Calculated properties

Formula & Space group & Case & Functional & Volume [Å³/atom] \\
\hline
Ga3Cu12Ir & P4/mmm & - & SevenNet-0 (machine-learned potential) & 13 \\
CuCa3N2O & P4/mmm & under uniaxial strain of +3% in the [001] direction & HSE06 & 15 \\